DFT results

We ran HSE06 ΔSCF on r2SCAN geometries on an In atom (neighbours O at 2.09, 2.14, 2.17, 2.32 and 2.41 Å; H at 1.90 Å; nearest metal Zn at 3.05 Å; 1.9 Å from the defect) at interstitial H (charge -1; as H on metal; nearest metals In at 1.9 Å, Zn at 2.1 Å, Ga at 2.1 Å, Zn at 2.3 Å and In at 3.1 Å) in amorphous InGaZnO4 (remark: not checked against measurements; a learned potential made the glass; usually not the lowest form at this charge; without the cell's charged background, about 0.2 eV higher per unit of positive charge) and found that its In 3d XPS binding energy shift vs. the mean over In atoms in the defect-free film is -0.10 eV. When the reactant complex of the gas-phase oxidative addition Ir(C2H4)(acac) + HCl → IrH(C2H4)(acac)Cl (singlet; acac: acetylacetonate) is calculated with PBE0-D3(BJ)//ωB97X-D3(BJ) (remark: not checked against measurements), the relative enthalpy ΔH at 298 K (isolated reactants taken as zero) is -94.3 kJ/mol. When gaseous CoF2Cl (name: chlorodifluorocobalt) is calculated with ωB97M-V//ωB97X-D3(BJ) (remark: not checked against measurements), the vertical IE is 12.26 eV, the vertical electron affinity is 3.71 eV and the adiabatic electron affinity Eea is 4.15 eV. We ran harmonic transition-state theory on r2SCAN+rVV10//rev-vdW-DF2 on the formation of C2* and H* from CHC* on the Co/Si-terminated CoSi(100) slab at an initial coverage of 13.7 Si* per nm² (surface cell area 1.17 nm²) (remark: the same calculation in rev-vdW-DF2 missed its lab check on clean surfaces' barriers; the slab's lower magnetic state isn't used) and found that its log10(kf/s⁻¹) at 200 °C is -7.0, its log10(kf/s⁻¹) at 300 °C is -3.4 and its log10(kf/s⁻¹) at 400 °C is -0.9.